First-principles data

Mg3Sc3Pd2Au, slab cut parallel to the (10-10) plane, about 12 Å thick (on the ordered crystal's own axes) | HSE06 | calculated bandgap 0.00 eV